First-principles data

According to LC-ωPBE-D3(BJ)/SMD//B3LYP-D4, the cleavage of the Si–N bond by aqueous HF₂⁻ in the Si(CH₃)(NH₂)₂-NHSiH₃ cluster model of SiCN (3 additional explicit H₂O, etchant at 1 mol L⁻¹, associative reaction path) (remark: this method missed its lab check; probably overstates the barrier, as another protonated group would leave first; ωB97M-V's Si-N barriers are far below those from measured etch rates) has a Gibbs energy barrier at 25 °C (largest rise from the reactants or any minimum reached first) of 74.1 kJ/mol and a log10 of the Eyring rate per bond in s⁻¹ (25 °C, 1 mol/L of etchant) of -0.2. At the ωB97M-V/C-PCM//B3LYP-D4 level, H₃PO₄-mediated Si–N bond cleavage in the Si(NH₂)₂(OH)-NH₂ cluster model of SiN_x in water (3 additional explicit H₂O, etchant at 1 mol L⁻¹, associative reaction path) (remark: this method missed its lab check; ωB97M-V's Si-N barriers are far below those from measured etch rates) shows a Gibbs energy barrier at 25 °C (largest rise from the reactants or any minimum reached first) of 40.3 kJ/mol and a log10 of the Eyring rate per bond in s⁻¹ (25 °C, 1 mol/L of etchant) of 5.7. At the PBE0-D3(BJ)/SMD//B3LYP-D4 level, the cleavage of the Si–O bond by aqueous H₂F₃⁻ in the Si(OH)₂F-OSi(OH)₃ cluster model of SiO₂ (3 additional explicit waters, etchant concentration 1 mol/L, associative mechanism, alternative to the lowest-energy path located) (remark: this method missed its lab check) shows a Gibbs energy barrier at 25 °C (largest rise from the reactants or any minimum reached first) of 36.9 kJ/mol. At the r²SCAN-D4/SMD//B3LYP-D4 level, Si-Sn bond breaking by HF(aq) in SiGeSn modeled as a SiF₃-SnH₃ cluster (3 additional explicit H₂O, etchant at 1 mol L⁻¹, associative reaction path) (remark: this method missed its lab check) shows a Gibbs energy barrier at 25 °C (largest rise from the reactants or any minimum reached first) of 43.5 kJ/mol and a log10 of the Eyring rate per bond in s⁻¹ (25 °C, 1 mol/L of etchant) of 5.2. According to ωB97M-V/SMD//B3LYP-D4, the rupture of the Si–N linkage upon OH⁻ attack on Si(NH₂)₂F–N(SiH₃)₂ (a molecular model of silicon nitride) in aqueous media (3 additional explicit H₂O, etchant at 1 mol L⁻¹, associative reaction path) (remark: this method missed its lab check; probably overstates the barrier, as another protonated group would leave first; ωB97M-V's Si-N barriers are far below those from measured etch rates) has a Gibbs energy barrier at 25 °C (largest rise from the reactants or any minimum reached first, even off the path) of 50.9 kJ/mol and a log10 of the Eyring rate per bond in s⁻¹ (25 °C, 1 mol/L of etchant) of 3.9. According to ωB97M-V/C-PCM//B3LYP-D4, H₃PO₄-mediated Si–N bond cleavage in the Si(NHSiH₃)₂(OH)-NHSiH₃ cluster model of SiN_x in water (3 additional explicit waters, etchant concentration 1 mol/L, associative mechanism, alternative to the lowest-energy path located) (remark: this method missed its lab check; ωB97M-V's Si-N barriers are far below those from measured etch rates) has a Gibbs energy barrier at 25 °C (largest rise from the reactants or any minimum reached first) of 54.0 kJ/mol. According to ωB97M-V/SMD//B3LYP-D4, the aqueous oxidation of the Ge-H bond of Ge(SiH3)F2-H (a cluster model of SiGe) by H2O2 (3 further explicit waters, etchant at 1 mol/L, multistep oxidation) (remark: this method missed its lab check; probably too high, as this functional overestimates saddles with a long O-O bond; ωB97M-V's barriers for Ge and SiGe are far above those from measured etch rates) has a Gibbs energy barrier at 25 °C (largest rise from the reactants or any minimum reached first) of 131.4 kJ/mol, a log10 of the Eyring rate per bond in s⁻¹ (25 °C, 1 mol/L of etchant) of -10.2 and a log10 of the second-order Eyring rate constant per bond in L mol⁻¹ s⁻¹ (25 °C, dilute limit) of -10.2. At the DLPNO-CCSD(T)/CBS//B3LYP-D4 plus ωB97M-V/SMD solvation level, the aqueous cleavage of the Mo-O bond of MoO2(OH)-OMoO2OH (a cluster model of MoO3) by OH⁻ (3 further explicit waters, etchant at 1 mol/L, hydrolysis) (remark: this method missed its lab check; the metal has fewer neighbors than in many solids, so may react far more easily than its film; the metal may hold too few waters; ωB97M-V's barriers on metals are below measured ones; forms with a further bridge, which can be much lower, were left out) shows a Gibbs energy barrier at 25 °C (largest rise from the reactants or any minimum reached first) of 37.7 kJ/mol and a log10 of the Eyring rate per bond in s⁻¹ (25 °C, 1 mol/L of etchant) of 6.2. According to LC-ωPBE-D3(BJ)/SMD//B3LYP-D4, Zr-O bond breaking by H₂SO₄(aq) in ZrO₂ modeled as a Zr(OH)₃-OZr(OH)₃ cluster (pathway with the new ligand coordinating to the metal first, 3 additional explicit waters, preformed etchant complex at 1 mol/L) (remark: this method missed its lab check; the metal has fewer neighbors than in many solids, so may react far more easily than its film; the metal may hold too few waters; ωB97M-V's barriers on metals are below measured ones; forms with a further bridge, which can be much lower, were left out) has a Gibbs energy barrier at 25 °C (largest rise from the reactants or any minimum reached first) of 48.9 kJ/mol and a log10 of the Eyring rate per bond in s⁻¹ (25 °C, 1 mol/L of preassociated etchant) of 4.2. According to ωB97M-V/SMD//B3LYP-D4, HCl-induced rupture of the Zn–O bond of Zn(OH)(H₂O)₂–OZn(OH)(H₂O)₂ in aqueous medium (cluster representing an oxide of In, Ga, Zn or Sn, like IGZO or ITO) (alternative to the lowest reaction path found, bond from metal to entering group formed first, 3 extra explicit waters, c(etchant) = 1 mol/L, etchant fragments already together) (remark: this method missed its lab check; rough, as a constrained structure stands in for a saddle; the metal has fewer neighbors than in many solids, so may react far more easily than its film; the metal may hold too few waters; ωB97M-V's barriers on metals are below measured ones; forms with a further bridge, which can be much lower, were left out) has a Gibbs energy barrier at 25 °C (largest rise from the reactants or any minimum reached first) of 56.0 kJ/mol. According to ωB97M-V/C-PCM//B3LYP-D4, Si-H scission by F⁻(aq) (SiGe model cluster: Si(GeH₃)F₂-H) (3 additional explicit waters, etchant concentration 1 mol/L, associative mechanism, alternative to the lowest-energy path located) (remark: this method missed its lab check; rough, as a constrained structure stands in for a saddle) has a Gibbs energy barrier at 25 °C (largest rise from the reactants or any minimum reached first) of 89.3 kJ/mol. According to DLPNO-CCSD(T)/CBS//B3LYP-D4 plus ωB97M-V/SMD solvation, aqueous-phase Si–H scission of Si(OH)₃-H by the HF₂⁻ ion (3 additional explicit H₂O, etchant at 1 mol L⁻¹, associative reaction path) (remark: this method missed its lab check) has a Gibbs energy barrier at 25 °C (largest rise from the reactants or any minimum reached first) of 61.1 kJ/mol and a log10 of the Eyring rate per bond in s⁻¹ (25 °C, 1 mol/L of etchant) of 2.1. According to ωB97M-V/C-PCM//B3LYP-D4, HCl-mediated Si–N bond cleavage in the Si(NH₂)₂(OH)-NHSiH₃ cluster model of SiN_x in water (extra explicit H2O: 3, etchant: 1 mol/L, preassociated, mechanism: associative, path: alternative to lowest found) (remark: this method missed its lab check; ωB97M-V's Si-N barriers are far below those from measured etch rates) has a Gibbs energy barrier at 25 °C (largest rise from the reactants or any minimum reached first) of 112.8 kJ/mol. At the PBE0-D3(BJ)/SMD//B3LYP-D4 level, the breaking of the In-O bond in a cluster model of In₂O₃, In(OH)₂(H₂O)-OIn(OH)₂(H₂O), by aqueous H₂O₂ along a pathway that preserves the latter's O-O bond (3 additional explicit waters, etchant concentration 1 mol/L, via initial coordination of the entering group to the metal) (remark: this method missed its lab check; the metal has fewer neighbors than in many solids, so may react far more easily than its film; the metal may hold too few waters; ωB97M-V's barriers on metals are below measured ones; forms with a further bridge, which can be much lower, were left out) shows a Gibbs energy barrier at 25 °C (largest rise from the reactants or any minimum reached first) of 37.2 kJ/mol and a log10 of the Eyring rate per bond in s⁻¹ (25 °C, 1 mol/L of etchant) of 6.3. At the ωB97M-V/SMD//B3LYP-D4 level, the aqueous cleavage of the Si-N bond of Si(NH2)3-NHSiH3 (a cluster model of silicon nitride) by HF with H3O⁺ (3 further explicit waters, etchant at 1 mol/L, its parts already together, associative path) (remark: this method missed its lab check; probably overstates the barrier, as another protonated group would leave first; another path, with a much lower barrier, may be taken instead; ωB97M-V's Si-N barriers are far below those from measured etch rates) shows a Gibbs energy barrier at 25 °C (largest rise from the reactants or any minimum reached first) of 55.9 kJ/mol and a log10 of the Eyring rate per bond in s⁻¹ (25 °C, 1 mol/L of preassociated etchant) of 3.0. According to ωB97M-V/SMD//B3LYP-D4, the aqueous oxidation of the Si-H bond of Si(OSiH3)3-H (a cluster model of silicon's native oxide) by H2O2 with F⁻ (1 mol dm⁻³ preassociated etchant, 3 further water molecules treated explicitly, oxidation in more than one elementary step) (remark: this method missed its lab check; probably too high, as this functional overestimates saddles with a long O-O bond) has a Gibbs energy barrier at 25 °C (largest rise from the reactants or any minimum reached first) of 114.0 kJ/mol and a log10 of the Eyring rate per bond in s⁻¹ (25 °C, 1 mol/L of preassociated etchant) of -7.2.